1. Langmuir–Hinshelwood step CH* + O* → C* + OH* on Mo(111): optB88-vdW//rev-vdW-DF2 (remark: the same calculation in rev-vdW-DF2 missed its lab check) activation barrier from the separately adsorbed reactants 0.90 eV
2. atomic N adsorbed on Si(111), with one CH3 on each top Si atom, coverage of 0.87 × 10¹⁴ cm⁻²: ωB97M-V//r2SCAN+rVV10 (remark: not checked against measurements; a bond of the surface opens) adsorption energy (negative if bound) -3.74 eV, adsorption energy (against half a free N2 molecule) 1.27 eV
3. Y-doped polar orthorhombic (Pca2_1) ZrO<sub>2</sub> with Y on 6.25% of cation sites, compensating vacancies on 1.56% and uncompensated vacancies on 1.56% of the O sites, zero external stress, one Zr<sub>30</sub>Y<sub>2</sub>O<sub>62</sub> SQS supercell, one domain, index 1 for the long axis and 3 for the polar axis, pointing along P relative to fluorite: DFT (LDA) (remark: not checked against measurements) elastic constant C11 367 GPa, elastic constant C22 374 GPa, elastic constant C33 361 GPa, elastic constant C23 132 GPa, elastic constant C13 131 GPa, elastic constant C12 160 GPa
4. cubic scandium oxide, S substituting for O, dopant-favourable growth limit, (Δμ_S, Δμ_O) = (0, -2.6) eV with respect to the elements: r2SCAN with HSE06 band edges (remark: an unsure finite-size correction; not checked against measurements) formation energy with Fermi level at valence band top (charge +6) -6.03 eV, formation energy with Fermi level at valence band top (charge +5) -5.04 eV, formation energy with Fermi level at valence band top (charge +4) -4.50 eV
5. a free-standing (101) film of 4 cation layers cut from polar orthorhombic (Pca21) Hf0.5Zr0.5O2, polar axis c, Hf and Zr in alternate planes, with 1 × (OH⁻ added on the positive face and H⁺ added on the negative face) per 37 Å² cell: one-shot HSE06 on r2SCAN+rVV10 orbitals and geometries (remark: not checked against measurements; sensitive to the arrangement of H; the k-mesh can miss a band edge) electron affinity (from the bulk band edge, polarization's positive face) 1.22 eV, electron affinity (from the bulk band edge, polarization's negative face) 1.43 eV
6. a-SiO<sub>2</sub> with a surface OH coverage of 4.1 per nm², tetrakis(dimethylamido)hafnium adsorbed on a full inhibitor layer of butyltrihydroxysilane (bound by Si(nBu)(OH)3 + H* → SiC4H11O2* + H2O; 2.8 per nm²), less one molecule per cell,, 1.45 nm² supercell: transition-state theory on optB88-vdW//r2SCAN+rVV10 (remark: not checked against measurements; a better pose may have been missed; one patch of a glass that a learned potential made; the slab has a lower form; with estimated vibrations) Arrhenius activation energy of molecular desorption (250 °C) 1.15 eV, log10 of the rate constant of molecular desorption in s⁻¹ (150 °C) 8.6, log10 of the rate constant of molecular desorption in s⁻¹ (250 °C) 11.2, log10 of the rate constant of molecular desorption in s⁻¹ (350 °C) 13.0
7. adsorption system of ClF<sub>3</sub> on hydroxylated TiO<sub>2</sub>(001) (anatase), 4.7 terminal OH nm^-2, intact molecule, surface coverage 0.78 nm^-2: RPBE-D3//r2SCAN+rVV10 (remark: not checked against measurements; partly dissociated, with a bond stretched by over 18%; the real surface's reconstruction is left out) adsorption energy (negative if bound) -0.46 eV
8. amorphous In-Ga-Zn oxide (In:Ga:Zn = 1:1:2), Zn atom (bonded to 4 O; 2.53 Å from the defect) at interstitial H (charge -1; as a hydroxyl; nearest metals Ga at 2.3 Å, Zn at 2.4 Å, Zn at 2.5 Å, Zn at 2.5 Å and In at 3.1 Å): DFT-r2SCAN (remark: not checked against measurements; a learned potential made the glass; it may ionize in a larger cell; metals trap two of the electrons, and in HSE06 such forms are almost never as stable as charge +1; without the cell's charged background, about 0.2 eV higher per unit of positive charge; with the core hole its sign may differ) initial-state Zn 1s binding-energy shift (relative to its element's mean in the defect-free film) 0.93 eV, initial-state Zn 1s binding-energy shift (relative to the same atom without the defect) 0.37 eV
9. oxygen vacancy with incorporated hydrogen near the interface between amorphous HfO<sub>2</sub> and the amorphous In<sub>2</sub>O<sub>3</sub> beneath it, 0.0 Å from interface 1 on the amorphous HfO<sub>2</sub> side: DFT-HSE06 (remark: one site in one model; the passivant doesn't stay bonded at the defect; its depth differs with its charge) net spin moment (charge state +3) 0.00 μB, length of the H atom's shortest bond, to O (charge state +3) 0.988 Å, intrinsic atomic orbital (IAO) charge of the H atom (charge state +3) 0.38 e
10. alpha-alumina, Ge-C pair (Ge<sub>Al</sub>–C<sub>Al</sub>), charge +2, atom: Ge with 6 O at 1.87 to 1.93 Å, part of the defect: PBEsol ΔSCF on r2SCAN geometries (remark: such values missed their lab check) core-level Ge 2p binding-energy shift (relative to Ge on Al's site at charge +1) -0.35 eV
11. rutile-structured TiO<sub>2</sub> with 1 nitrogen substituted for oxygen and 1 interstitially incorporated hydrogen per 16 formula units, lowest-energy configuration in the search, zero-stress geometry, symmetry Cm: DD-PBE0 on r2SCAN+rVV10 geometries (remark: not checked against measurements; the rutile cell can't hold a distortion that may lower it) calculated band gap 3.08 eV
12. bixbyite dysprosium oxide, F interstitial defect: DFT-r2SCAN distance from the F atom to its nearest neighbour, Dy (charge 0) 2.32 Å
13. gas-phase ion-pair formation e⁻ + ScCl2(OEt) → ScCl(OEt)⁺ + Cl⁻ + e⁻: r2SCAN-D4//ωB97X-D3(BJ) (remark: not checked against measurements) thermochemical threshold energy at 0 K 7.87 eV
14. H interstitial in amorphous In-Zn-O (In:Zn = 1:2), 156-atom cell, configuration 3: HISS + transition-state theory with r2SCAN prefactors (remark: a learned potential made the glass; the activation energy is too high, to judge by measurements; the highest saddle's energy is only estimated) activation energy of the defect's diffusivity (charge +1, 100 to 400 °C) 1.43 eV, log10 of the diffusivity's Arrhenius prefactor in cm²/s (charge +1, 100 to 400 °C) -0.7
15. aqueous-phase silicon–oxygen bond scission by HF in silicon oxynitride modeled as the SiF<sub>3</sub>-OSi(NH<sub>2</sub>)<sub>3</sub> cluster, 3 extra explicit H2O, [etchant] = 1 M, associative alternative to the lowest pathway found: ωB97M-V/SMD//B3LYP-D4 (remark: this method missed its lab check) Gibbs energy barrier at 25 °C (largest rise from the reactants or any minimum reached first) 35.2 kJ/mol
16. 4H-SiC (P63mc), P on Si's site, on the 2a site with 4 C neighbours at a mean 1.88 Å: HSE06 + a hydrogenic model with r2SCAN's band mass (remark: the host's gap may be too narrow; this method missed its lab check) transition level above valence band (+1/0) 3.09 eV, transition level below conduction band (+1/0) 0.05 eV [experiment: SiC (4H, P63mc): defect level below the conduction band = 93 meV (for P, donor), defect level below the conduction band = 0.06 eV (for P, donor, hexagonal Si site)]